Calculated properties

PBEsol+D3(BJ) predicts that orthorhombic Sr₂Mg₄BiSb₃ (Amm2, #38) (remark: doubtful: the cell and its end members may not have kept one structure) has a SrMg₂Bi₂–SrMg₂Sb₂ mixing energy (I4/mmm endmembers as reference) of 0.924 meV atom⁻¹.